| formula | space group | method | result | lab value |
|---|---|---|---|---|
| tetragonal Sr2Se2S | I41md | r²SCAN+rVV10 | density ρ 4.65 g/cm3; energy relative to competing phases 98 meV/atom; cohesive energy 4.33 eV per atom | - |
| scheelite-type NaTcO4 | I41/a | rev-vdW-DF2 | magnetization M 0.00 μ_B/atom | - |
| cubic SnCdAu | F-43m | DFT-r2SCAN | atomic volume 23.4 Å3/atom | - |
| rhombohedral AISe | R-3m | DFT-r2SCAN | density ρ 7.00 g/cm3; energy relative to competing phases 66 meV/atom; cohesive energy 3.05 eV per atom; DOS(E_F) 0.15 per eV per atom | AgInSe2 (I-42d): cohesive energy 3.122 eV per atom (heat of atomization); AgInSe2 (chalcopyrite, I-42d): density 5.81 g/cm³ (X-ray) |
| cubic Re2VNb | Fm-3m | DFT-PBE | density ρ 14.07 g/cm3; energy relative to competing phases -15 meV/atom; cohesive energy 7.28 eV per atom; DOS(E_F) 0.37 per eV per atom | - |
| tetragonal PbSrBr2F2 | P4mm | DFT-r2SCAN | atomic volume 22.2 Å3/atom | - |
| tetragonal Pt2IrTiSc2 | P4mm | DFT-PBEsol | atomic volume 16.3 Å3/atom | - |
| Sb2PoSe2 | R-3m | r²SCAN+D4 | ΔH_f -0.12 eV per atom | - |